Simulation summary

Formula  Symmetry  Case  Method  Theoretical band gap [eV]
trigonal Zr2SSeTe2  P3m1, no. 156  +1% uniaxial strain along [11-20]  vdW-DF3-opt2  0.0
rhombohedral CsInBr2  R-3m, no. 166  +0.75% biaxial strain in the (0001) plane  DFT-HSE06  3.4